First-principles data

PBE predicts that Sr2NF in R-3m (remark: doubtful) has a m_h* (harmonic average over directions) of 3.036 m₀.

PBE predicts that Hf2GeSiO8 in C2/m has a m_h* (harmonic average over directions) of 1.787 m₀.